r2SCAN run on wurtzite GaN, vacant Ga site complexed with a Zn-on-Ga substitution, μ_tot(q = -2) = 2 μB, μ_tot(q = -3) = 1 μB, q = -3 in a metastable atomic configuration (remark: the pair isn't bound at some charges; from an extrapolated curve; such barriers missed their lab check, and real ones can be far lower) finished: height of the crossing point above the initial-state minimum in the configuration coordinate diagram, electron capture at q = -2 = 0.01 eV, classical barrier for hole capture at charge state -3 (configuration-coordinate diagram) = 2.02 eV
PBEsol ΔSCF on r2SCAN+rVV10 geometries run on Si(100)-(2×1) with two F atoms per dimer, one at each end, F atom (bonded to Si of the surface) of reacted hexafluorobutadiene (split into C4F5 (on Si) and F (on Si)), coverage 0.85 × 10¹⁴ cm⁻² (remark: its lab check passed, but had no case like this; other products may be lower) finished: binding energy E_b of the fluorine 1s level with respect to the vacuum level of the surface without adsorbates (calibrated to one measured line) = 692.18 eV